Simulation summary

Compound, System, Functional, Remark, Result
vacuum-separated Hf0.5Zr0.5O2 (101) slab containing 8 cation planes and constructed from the non-centrosymmetric orthorhombic structure (space group Pca2_1), "polar axis c, Hf and Zr in alternate planes, at -1.5% biaxial strain, with 1 × (OH⁻ added on the positive face and H⁺ added on the negative face) per 36 Å² cell", r²SCAN+rVV10, not checked against measurements, "surface energy (mean of both faces, relative to the equally strained crystal and free H2O at 0 K) 1.4 J/m2; energy relative to the bulk monoclinic (P21/c) phase without strain and free H2O at 0 K 450.5 meV per cation; energy of the equally strained crystal that it was cut from relative to the bulk monoclinic (P21/c) phase without strain 57.9 meV per cation"
free-standing (111) slab of monoclinic (P21/c) ZrO2 with 5 cation layers, "49 Å² surface cell, 1 × (one O swapped for 2 Cl) on each of the top and bottom faces", r²SCAN on r²SCAN+rVV10 geometries, not checked against measurements, "surface energy (mean of both faces, relative to the crystal and free HCl and H2O at 0 K) 0.9 J/m2; energy relative to the bulk monoclinic (P21/c) phase and free HCl and H2O at 0 K 263.4 meV per cation; energy change from the bare film (per O replaced by 2 Cl, taking up HCl and giving off H2O, negative if favorable) -1.500 eV; magnitude of the difference between its faces' vacuum levels 0.37 eV"
a free-standing (100) film of 6 cation layers cut from polar orthorhombic (Pca21) HfO2, "polar axis c, with 1 × (O replaced by NH) on each face per 25 Å² cell", r²SCAN+rVV10, not checked against measurements, "surface energy (mean of both faces, relative to the crystal and free NH3 and H2O at 0 K) 2.6 J/m2; energy relative to the bulk monoclinic (P21/c) phase and free NH3 and H2O at 0 K 735.8 meV per cation; energy of the crystal that it was cut from relative to the bulk monoclinic (P21/c) phase 44.8 meV per cation; energy change from the bare film (per O replaced by NH, taking up NH3 and giving off H2O, negative if favorable) 1.013 eV"